Computed values

NaCuO2 (Pmmn) / r2SCAN+U+rVV10 / elastic shear modulus: 54 GPa / E: 134 GPa
ScGeCl (P4/nmm) / r2SCAN+rVV10 / elastic shear modulus: 44 GPa / E: 108 GPa
Pt2CuAl (I4/mmm) / r2SCAN+rVV10 / elastic shear modulus: 84 GPa / E: 224 GPa
lithium zirconium nitride (P-3m1) / r2SCAN+D4 / elastic shear modulus: 125 GPa / E: 291 GPa